Al₃Co₃Ru₃ZrHf₂ [Imm2, no. 44] | HSE | energy of mixing ΔE_mix (reference states: HfRuCoAl and ZrRuCoAl, both in space group F4̄3m) 0.120 meV per atom